According to r2SCAN+rVV10 on rev-vdW-DF2 geometries, an ordered monolayer of the phosphonic acid C11H23O3P (R-PO(OH)2 → RPO3H* + ½ H2, R = undec-10-enyl) on bare (111)-oriented iridium surface (3.93 × 10¹⁴ molecules/cm², 1 per cell) (remark: not checked against measurements) has a bare-substrate work function of 5.63 eV.
According to optB88-vdW on rev-vdW-DF2 geometries, an ordered monolayer of the thiol C12H26S (R-SH → RS* + ½ H2, R = dodecyl) on bare Cu(110) (3.72 molecules per nm², 1 per cell) (remark: not checked against measurements; noisy by about 0.05 eV) has a bare-substrate work function of 4.77 eV.
At the rev-vdW-DF2 level, an ordered monolayer of the phosphonic acid C18H39O3P (R-PO(OH)2 → RPO3H* + ½ H2, R = octadecyl) on bare θ-TaN(0001), ending in Ta (3.84 molecules per nm², 2 per cell) (remark: not checked against measurements) shows a bare-substrate work function of 5.26 eV.
According to optB88-vdW on rev-vdW-DF2 geometries, an ordered monolayer of the amine C18H39N (R-NH2 → RNH2*, R = octadecyl) on bare (111)-oriented silver surface (5.56 × 10¹⁴ molecules/cm², 2 per cell) (remark: not checked against measurements; noisy by about 0.05 eV) has a bare-substrate work function of 4.77 eV.
At the optB88-vdW on rev-vdW-DF2 geometries level, an ordered monolayer of the alcohol C18H38O (R-OH → RO* + ½ H2, R = octadecyl) on bare Al(111) (4.15 molecules per nm², 2 per cell) (remark: not checked against measurements; noisy by about 0.05 eV) shows a bare-substrate work function of 4.21 eV.